Crystal	Space group	Case	Functional	Computed band gap E<sub>g</sub> [eV]
CoPdNi2Ge4	Pm	-1.2% biaxial strain in the (001) plane	PBE	0.00
CdFH<sub>3</sub>Hg	Amm2	-	PBE+D3	1.22